Q: What does DFT-HSE06 give for Rb2LiLuF6 (Fm-3m)?
A: The formation enthalpy is -3.5 eV atom⁻¹.